According to SevenNet-l3i5 (machine-learned potential), PbTi2SnO6 (space group Fm-3m) has a minimum optical phonon frequency ω_min at the Γ point (imaginary modes negative) of -200.4 cm^-1.